Computed values

Task: estimate the r2SCAN+rVV10 result for an N atom (bonded to H, N and C) of intact adsorbed benzotriazole on pristine NiAl(110) (at a coverage of 1.08/nm²).
Answer: bond length d(N-H) 1.01 Å, d_N-N 1.35 Å, bond length d(N-C) 1.37 Å and height z (z = 0 at the top heavy atom of the adsorbate-free surface) 2.9 Å

Task: estimate the HSE06 on r2SCAN geometries result for an O atom (bonded to 3 Ga; to 4 Ga without the defect; 2.17 Å from the defect) at an O vacancy holding one H (charge +1; as H on metal; the missing O was bonded to 3 Ga and 1 Zn; nearest metals Ga at 2.1 Å, Zn at 2.2 Å, Ga at 2.4 Å, Ga at 2.5 Å and Ga at 3.1 Å) in amorphous InGaZnO4 of low density (5.53 g/cm³) (remark: such values missed their lab check; a learned potential made the glass; the structure isn't a minimum in HSE06).
Answer: C_Q (e²qQ/h) of ¹⁷O 6.34 MHz

Task: estimate the ωB97M-V//ωB97X-D3(BJ) result for the gas-phase ion-pair formation e⁻ + In(SiH3)2 → In(SiH3)⁺ + SiH3⁻ + e⁻ (remark: not checked against measurements).
Answer: thermodynamic energy threshold E_thr at 0 K 7.03 eV

Q: What does HSE06 (partly with r2SCAN force constants) + T-matrix and Boltzmann transport give for a substitutional silver dopant (Ag(Si)) in Si (defect charge +1, concentration 1e20 cm⁻³, carrier-phonon scattering not included) (remark: the same calculation in r2SCAN missed its lab check on dopants that give free carriers; rough, as its electronic state depends on the k-points; rough, as an atom is too loosely held to be harmonic; the force constants are rough)?
A: The mode-averaged phonon-defect scattering rate at 1 THz with only the interatomic force constants (IFCs) perturbed is 5.0 ns⁻¹, the mode-averaged phonon-defect scattering rate at 1.5 THz with only the interatomic force constants (IFCs) perturbed is 150 ns⁻¹, the mode-averaged phonon-defect scattering rate at 2 THz with only the interatomic force constants (IFCs) perturbed is 230 ns⁻¹, the mode-averaged phonon-defect scattering rate at 3 THz with only the interatomic force constants (IFCs) perturbed is 200 ns⁻¹, the mode-averaged phonon-defect scattering rate at 4 THz with only the interatomic force constants (IFCs) perturbed is 180 ns⁻¹ and the mode-averaged phonon-defect scattering rate at 6 THz with only the interatomic force constants (IFCs) perturbed is 140 ns⁻¹.